Computed values

crystal, symmetry, expt., functional, remark, result
α-MgCl2, "R-3m, No. 166", "cohesive energy = 3.54 eV per atom (heats of formation), density = 2.32 g/cm³ (rhombohedral)", r2SCAN+rVV10, -, energy above hull 0.0 meV/atom; cohesive energy 3.71 eV/atom; density 2.38 g/cm³
Sn3GaMg2, "P4/mmm, No. 123", -, DFT (r2SCAN), elastically unstable, density 5.61 g/cm³
Ga6Co5Mn, "Immm, No. 71", -, DFT (r2SCAN), -, "electrons per atom (filled shells, Ga 4p) 2.4; band centre from the Fermi level (filled shells, Ga 4p) -4.62 eV"
CoPrSi, "P4/nmm, No. 129", -, DFT (r2SCAN), -, elastic constant (C11) 163 GPa; elastic constant (C12) 25.3 GPa; elastic constant (C13) 46.9 GPa; elastic constant (C33) 54.2 GPa; elastic constant (C44) 32.1 GPa; elastic constant (C66) 84.2 GPa
Cu3Fe2Se6O18, "P21/c, No. 14", -, r2SCAN+U, -, elastic constant (C44) 46.4 GPa; elastic constant (C55) 35.8 GPa; elastic constant (C66) 26.6 GPa; elastic constant (C15) 8.8 GPa; elastic constant (C25) 0.1 GPa; elastic constant (C35) 6.6 GPa
CaAg2Ga4, C2/m, -, DFT (r2SCAN), -, permittivity at 633 nm (ε1) -10; permittivity at 633 nm (ε2) 25
YSc2GaO, P4/mmm, -, DFT (r2SCAN), -, mean Bader charge (Y) 1.39 e; mean Bader charge (Sc) 1.29 e; mean Bader charge (Ga) -2.35 e; mean Bader charge (O) -1.62 e
Magnéli phase Ti7O13, -, -, r2SCAN+U shifted to the HSE06 gap, -, refractive index at 589 nm (at 49° from c) 1.64; refractive index at 589 nm (at 19° from b) 2.23; refractive index at 589 nm (at 42° from c) 2.46
Am2PbSi2S8, "Cc, No. 9", -, DFT (r2SCAN), -, net magnetic moment 0.9 μB/atom
CuSc8Te3, "Pm, No. 6", -, DFT (r2SCAN), -, spin polarisation at Fermi level 0.0 %
GaNiRh2, "P4/mmm, No. 123", -, DFT (r2SCAN), -, elastic constant (C11) 356 GPa; elastic constant (C12) 127 GPa; elastic constant (C13) 174 GPa; elastic constant (C33) 310 GPa; elastic constant (C44) 126 GPa; elastic constant (C66) 63.1 GPa
V2NbC, "Cmcm, No. 63", -, DFT (r2SCAN), -, elastic constant (C44) 167 GPa; elastic constant (C55) 171 GPa; elastic constant (C66) 151 GPa
Cs2KMnF6, I4/mmm, -, r2SCAN+U, -, quadrupole coupling size (K) 1.86 MHz; highest NQR line (K) 0.932 MHz; field gradient Vzz (Mn) -8.90 ×10²¹ V/m²; field gradient's asymmetry (Mn) 0.00; quadrupole coupling size (Mn) 71.0 MHz; highest NQR line (Mn) 21.3 MHz
LiHCl2, Cm, -, r2SCAN+rVV10, -, mean Bader basin volume (Li) 3.7 Å³; mean Bader basin volume (H) 3.5 Å³; mean Bader basin volume (Cl) 34.5 Å³
CuBa2PoO6, "Fm-3m, No. 225", -, DFT (r2SCAN), -, volume 14 Å³/atom
Wadsley–Roth Nb9O25P, "I-4, No. 82", -, DFT (r2SCAN), -, density 4.48 g/cm³
SrOs2O8, C2/m, -, r2SCAN+rVV10, -, "electrons per atom (filled shells, Os 5d) 4.8; band centre from the Fermi level (filled shells, Os 5d) -7.75 eV; electrons per atom (filled shells, O 2p) 4.7; band centre from the Fermi level (filled shells, O 2p) -5.26 eV"
IrMgF6, "R-3, No. 148", -, DFT (r2SCAN), -, net magnetic moment 0.1 μB/atom
Na3GdI6, C2, -, r2SCAN+rVV10, -, volume 38 Å³/atom
UCaSr2N4, "P2/m, No. 10", -, DFT (r2SCAN), -, field gradient Vzz (Ca) -4.01 ×10²¹ V/m²; field gradient's asymmetry (Ca) 0.54; quadrupole coupling size (Ca) 3.96 MHz; highest NQR line (Ca) 0.823 MHz; field gradient Vzz (U) -37.6 ×10²¹ V/m²; field gradient's asymmetry (U) 0.40
AuY5Sb2, "Pnma, No. 62", -, r2SCAN+rVV10, -, states at the Fermi level 0.75 per eV per atom
CuBa2AsP, "Cmc21, No. 36", -, r2SCAN+rVV10, -, nearest neighbours (Cu–P) 2.29 Å; nearest neighbours (Cu–As) 2.39 Å; nearest neighbours (Ba–P) 3.17 Å
La6Ge3I5, C2/m, -, r2SCAN+rVV10, -, mean Bader basin volume (La) 24.6 Å³; mean Bader basin volume (Ge) 37.9 Å³; mean Bader basin volume (I) 48.7 Å³
Sn4SbTe3, "I4/mmm, No. 139", -, r2SCAN+rVV10, -, volume 31 Å³/atom
ZnCa2AsP, "P21/m, No. 11", -, r2SCAN + SOC, -, valence split off energy 0.17 eV; valence spin splitting 0.00 meV; valence spin splitting coefficient α 0.00 eV Å; conduction spin splitting 0.00 meV; conduction spin splitting coefficient α 0.00 eV Å
Al5Ru6Mo, "Cmmm, No. 65", -, DFT (r2SCAN), -, mean interband ε2 from 800 to 2500 nm 19
YLa3Rb4S8, "R-3m, No. 166", -, r2SCAN+rVV10, -, energy above hull 8 meV/atom; cohesive energy 4.99 eV/atom; density 3.88 g/cm³
OsYRb2O6, "Fm-3m, No. 225", -, DFT (r2SCAN), -, volume 14 Å³/atom
Rb2LiLuSb2, Ibam, -, r2SCAN+rVV10, -, energy above hull 0.0 meV/atom; cohesive energy 3.09 eV/atom; density 4.65 g/cm³; formation energy with spin-orbit coupling -0.847 eV/atom
Al3Zn4AuSr2, "P-4m2, No. 115", -, DFT (r2SCAN), -, formation energy -0.3 eV/atom
Ca2BaSbAs, "P4mm, No. 99", -, r2SCAN+rVV10, -, "electrons per atom (filled shells, Ba 5p) 6.0; band centre from the valence band top (filled shells, Ba 5p) -13.26 eV; electrons per atom (filled shells, Sb 5s) 1.8; band centre from the valence band top (filled shells, Sb 5s) -7.51 eV; electrons per atom (filled shells, Sb 5p) 4.9; band centre from the valence band top (filled shells, Sb 5p) -0.59 eV"
Mn2KCs3Br8, "P-3m1, No. 164", -, r2SCAN+U+rVV10, -, Curie Weiss temperature -4.0 K